Computed values

1. γ-copper monobromide: PBE+D3 (remark: of the electrons alone, at long wavelengths) refractive index (RI) 2.49, Δn 0.000 [experimental value: refractive index = 2.116 (cubic, at 589 nm)]